{"formula": "InPbGaF6", "sg": "P312", "case": "on the lattice of InCdGaF6", "xc": "hybrid DFT (HSE06)", "strong-absorption edge at α = 10 × 10⁴ cm⁻¹ [eV]": 4.131, "power reflection coefficient at 589 nm [%]": 7.747, "index of refraction at 589 nm": 1.771, "extinction coefficient κ (λ = 589 nm)": 0.000, "index of refraction at 193 nm": 1.756, "extinction coefficient κ (λ = 193 nm)": 0.653}